First-principles data

[r2SCAN+rVV10] Br-covered Si(001)-2×1, reaction H2(g) + Br* → H* + HBr(g) (exchange with a surface group; the two bonds swap partners) at a surface Si atom, periodic surface cell, 2.36 nm²: transition-state interatomic distance of the H–Si bond made in the reaction = 1.69 angstrom, transition-state interatomic distance of the H–Br bond made in the reaction = 1.87 angstrom, transition-state interatomic distance of the H–H bond broken in the reaction = 0.90 angstrom, d(Si–Br) at the TS (bond cleaved) = 2.85 angstrom, lower limit of the transition-state imaginary frequency = 517 cm-1